The band of the umbrella of CH3 bonded to O (3 modes per cell) at the reacting site before the step O-Hf(OMe)3* → O-HfH(OMe)2* + H2C=O (earlier: Hf(OMe)4 monomer binds at O-H and loses OMe as MeOH) on α-cristobalite SiO2(101) with a single-silanol density of 4.9 nm⁻² (1.6 nm² per periodic cell) was studied in DFT-PBEsol (remark: such values missed their lab check in r2SCAN+rVV10), where its ω_harm (intensity-weighted mean) equals 1407 1/cm.